{"formula": "gaseous LaCl3(py)⁺", "case": "doublet, cation of: trichloro(pyridine)lanthanum", "xc": "ωB97X-D3(BJ)", "Hirshfeld charge of the lanthanum atom [e]": 0.96, "least positive Hirshfeld partial charge among the chlorine atoms [e]": -0.27, "maximum Cl partial atomic charge (Hirshfeld) [e]": -0.05, "Hirshfeld population charge on the pyridine ligand [e]": 0.42, "Hirshfeld ρ_s(La)": 0.01, "lowest integrated spin density on a single Cl atom (Hirshfeld partitioning)": 0.00}
{"formula": "gaseous La(iPr-fmd)3", "case": "name: tris(N,N'-diisopropylformamidinato)lanthanum", "xc": "ωB97X-D3(BJ)", "Hirshfeld charge of the lanthanum atom [e]": 0.72, "Hirshfeld charge on each N,N'-diisopropylformamidinato ligand [e]": -0.24}